According to r2SCAN+rVV10, a surface O atom (bonded to Ir, and to Ta of the adsorbate; 0.7 Å above the adsorbate-free surface's top heavy atom) beside intact adsorbed TaF5 on Ir(111) surface with a 1/4 ML (2×2) oxygen overlayer in fcc hollow sites (coverage 0.98 per nm²) (remark: a bond of the surface opens) has an O-Ir bond distance of 1.96 Å and a substrate–adsorbate bond distance d(O–Ta) of 1.88 Å.

According to harmonic transition-state theory on RPBE//rev-vdW-DF2, the reaction Si2H6* → SiH3SiH2* + H* on Rh(211) precovered with 5.6 Cl per nm² (1.07 nm² cell) (remark: the saddle has no imaginary mode on a rigid slab; the saddle is mainly another motion than the bond's breaking) has a log10 of the reactive uptake coefficient at 300 °C, excluding site blocking by the layer of -7.9.